Task: estimate the r²SCAN+rVV10 result for the SnPdMgLi(110) surface (F-43m, No. 216) (4.5 Å thin film) (remark: doubtful: it includes the strain energy of another functional's geometry).
Answer: surface energy 1.00 J/m²

Task: estimate the MS0 result for the Hf2Mg3(11-20) surface (R-3m, No. 166) (7.9 Å thin film) (remark: doubtful: it includes the strain energy of another functional's geometry).
Answer: surface energy 1.30 J/m²

Q: What does DFT (PBEsol) give for the VTaSi(100) surface (P4/nmm, No. 129) (5.3 Å thin film)?
A: The surface energy is 3.03 J/m².

Task: estimate the HSE12s+SOC result for the (11-20) surface of RbLiHgF6 (P312) (10.8 Å film) (remark: doubtful: it includes the strain energy of another functional's geometry).
Answer: surface energy -0.10 J/m²